- Rb2KPdCl4F2 (C2/m): HSE (remark: doubtful: the cell and its end members may not have kept one structure) formation energy referenced to the I4/m phases of Rb2KPdF6 and Rb2KPdCl6 -11.58 meV per atom